DFT results

r²SCAN run on Ni-substituting Ag at the [001] symmetric tilt Σ5 (310) grain boundary in CsCl-type NiAl, X_Ni substitutional at the GB, distance to GB plane 2.0 Å, one X atom per 0.78 nm² (remark: not checked against measurements) finished: impurity segregation energy with respect to a substitutional lattice site in bulk NiAl (negative if bound) = -0.35 eV